DFT results

compound	space group	case	method	remark	result
Pt1 Se8 Sn3	P3̄m1	neutral Pt on the Sn site (PtSn) (site 2 of 2), 36-site supercell	LDA	doubtful	net magnetic moment of the simulation cell (spin only) 0.000 μB
O6 P2 Sn1	R3	Si substituting for P (SiP) (site 1 of 2), 12.5% Si substitution	PBE+D3(BJ)	-	net magnetic moment of the simulation cell (spin only) 1 μB; maximum local spin moment 0.125 μB
Mg2 O3 Zn1	P3̄m1	Cl substituting for O (ClO) (next to 3 Mg and 3 Zn), substituted fraction x = 1/12	PBEsol+D3(BJ)	doubtful	net magnetic moment of the simulation cell (spin only) 0.052 μB; maximum local spin moment 0.006 μB
Cd1 O4 Zn3	R3m	N substituting for O (NO) (site 4 of 4), 25% N substitution	PBE+D3	doubtful	net magnetic moment of the simulation cell (spin only) 0.134 μB; maximum local spin moment 0.055 μB
Al1 In1 N2	P3m1	C substituting for N (CN) (next to 1 Al and 3 In), 5.56% C substitution	PW91	doubtful: the moment doesn't fit the electron count, so bands are partly filled on this k-mesh	net magnetic moment of the simulation cell (spin only) 0.848 μB; maximum local spin moment 0.291 μB
wurtzite AlAs	P63mc	neutral H interstitial, 36-atom cell	MS2	doubtful	net magnetic moment of the simulation cell (spin only) 0.270 μB; maximum local spin moment 0.023 μB
Cd1 Hg1 Te2	R3m	neutral Hg vacancy (VHg), 28-site supercell	B3LYP	-	net magnetic moment of the simulation cell (spin only) 2 μB; maximum local spin moment 0.153 μB
I2 Nb1 O1	P1	neutral Nb vacancy (VNb), 32-site supercell	rSCAN	-	net magnetic moment of the simulation cell (spin only) 1 μB; maximum local spin moment 0.426 μB
S1 Te1 Zn2	P3m1	Bi substituting for Te (BiTe) (site 2 of 2), substituted fraction x = 1/8	PBEsol	doubtful: the moment doesn't fit the electron count, so bands are partly filled on this k-mesh	net magnetic moment of the simulation cell (spin only) 0.558 μB; maximum local spin moment 0.144 μB
O5 Ta1 V1	Pnma	Mo substituting for Ta (Mo_Ta), substituted fraction x = 1/4	SCAN	doubtful	net magnetic moment of the simulation cell (spin only) 0.417 μB; maximum local spin moment 0.224 μB
Pb3ZrTi2O9	P4mm	neutral Pb vacancy (site 3 of 3), 30-atom cell	PBE	doubtful: the moment doesn't fit the electron count, so bands are partly filled on this k-mesh	net magnetic moment of the simulation cell (spin only) 0.744 μB; maximum local spin moment 0.092 μB
Hf1 O4 Zr1	Pban	neutral Hf vacancy (VHf), 24-site supercell	WC	-	net magnetic moment of the simulation cell (spin only) 4 μB; maximum local spin moment 0.695 μB
Cl1 Cs1 I1 Rb1	P4mm	neutral Rb vacancy (VRb), 32-site supercell	PBE	-	net magnetic moment of the simulation cell (spin only) 0.998 μB; maximum local spin moment 0.109 μB
Ni3 O8 Zn2	P6₃mc	N substituting for O (NO) (next to 3 Ni), substituted fraction x = 1/16	PBE	-	net magnetic moment of the simulation cell (spin only) 0.998 μB; maximum local spin moment 0.149 μB
beta-Ge₃N₄	-	neutral Ge vacancy (VGe), 28-site supercell	PBE	-	net magnetic moment of the simulation cell (spin only) 4 μB; maximum local spin moment 0.663 μB
S7 Se1 Sn2 Zr2	P3m1	Sb substituting for Sn (SbSn) (site 1 of 2), 16.7% Sb substitution	PBE+D3(BJ)	doubtful	net magnetic moment of the simulation cell (spin only) 0.004 μB; maximum local spin moment 0.001 μB
Ge3 N8 Si3	Cc	Al substituting for Ge (AlGe) (site 1 of 3), substituted fraction x = 1/6	PBE	doubtful	net magnetic moment of the simulation cell (spin only) 0.494 μB; maximum local spin moment 0.053 μB
Al1 Ir1 Ru1 Ti1	Cmm2	neutral Ir on the Ti site (IrTi), +3.6% biaxial strain in the (110) plane, 32-atom supercell	PBE	doubtful	net magnetic moment of the simulation cell (spin only) 0.010 μB; maximum local spin moment 0.002 μB
B1 MgS	-	Sb substituting for S (SbS), substituted fraction x = 1/27	PBEsol	-	net magnetic moment of the simulation cell (spin only) 1 μB; maximum local spin moment 0.243 μB
Al2 As1 P1	P3m1	neutral As vacancy (VAs), 36-site supercell	PBE	doubtful: the moment doesn't fit the electron count, so bands are partly filled on this k-mesh	net magnetic moment of the simulation cell (spin only) 0.566 μB; maximum local spin moment 0.033 μB
Cd1 Cl2	-	neutral Cl vacancy (VCl) in a sheet, 36-site supercell	HSEsol	-	net magnetic moment of the simulation cell (spin only) 1 μB; maximum local spin moment 0.071 μB
Al2 In1 N3	Cm	neutral In vacancy (VIn) (site 2 of 2), 36-site supercell	PBE	doubtful: the moment doesn't fit the electron count, so bands are partly filled on this k-mesh	net magnetic moment of the simulation cell (spin only) 2.078 μB; maximum local spin moment 0.470 μB
CuCrS2	R3m	neutral Cu-on-Cr antisite, 28-atom cell	r2SCAN	doubtful: the moment doesn't fit the electron count, so bands are partly filled on this k-mesh	net magnetic moment of the simulation cell (spin only) 16.15 μB; maximum local spin moment 2.962 μB
Fe1 H4 Mn1 O4	P2/m	Cu substituting for Mn (CuMn), substituted fraction x = 1/4	r2SCAN+rVV10	not the ground state	net magnetic moment of the simulation cell (spin only) 32 μB; maximum local spin moment 4.269 μB
Zn₂SiO₄-II	-	neutral Zn vacancy (VZn), 28-site supercell	PBE	-	net magnetic moment of the simulation cell (spin only) 2 μB; maximum local spin moment 0.208 μB
omeiite (OsAs2)	Pnnm	Co substituting for Os, under +0.5% of biaxial strain in the (010) plane, 1 in 8	r2SCAN	-	net magnetic moment of the simulation cell (spin only) 1 μB; maximum local spin moment 0.922 μB
Mo1 Te4 W1	P3̄m1	Bi substituting for Te (BiTe) (site 3 of 4), substituted fraction x = 1/24	PBE	doubtful	net magnetic moment of the simulation cell (spin only) 0.000 μB; maximum local spin moment 0.000 μB
Cr1 F2	P2₁/c	O substituting for F (OF), 12.5% O doping, -1.2% biaxial strain in the (100) plane	PBEsol	-	net magnetic moment of the simulation cell (spin only) 15 μB; maximum local spin moment 3.002 μB
chalcopyrite MgSiN₂	-	neutral Si vacancy (VSi), 32-site supercell	LDA	-	net magnetic moment of the simulation cell (spin only) 4 μB; maximum local spin moment 0.872 μB
H1 Li1 O1	P4/nmm	Mn substituting for Li (MnLi), -1% (001) epitaxial strain, dopant fraction 1/8	SCAN	-	net magnetic moment of the simulation cell (spin only) 4.031 μB; maximum local spin moment 3.935 μB
Ge2 N4 Si1	Cc	neutral N vacancy (VN) (site 2 of 4), 28-site supercell	PBEsol	-	net magnetic moment of the simulation cell (spin only) 1 μB; maximum local spin moment 0.147 μB
Ge1 Mg2 O6 Ti1	R3	neutral Mg on the Ge site (MgGe), 40-site supercell	PBE	-	net magnetic moment of the simulation cell (spin only) 2 μB; maximum local spin moment 0.224 μB